Simulation summary

Calculations on orthorhombic CdK2Si in Cmcm, #63 with r²SCAN yield a ΔE_hull of 23 meV atom⁻¹, a cohesive energy per atom of 1.95 eV/atom and a crystallographic density Dx of 2.74 g/cm^3.
Calculations on tetragonal Zn4Pd3Ni in I4/mmm, #139 with r²SCAN yield a density of electronic states at εF of 0.33 per eV per atom.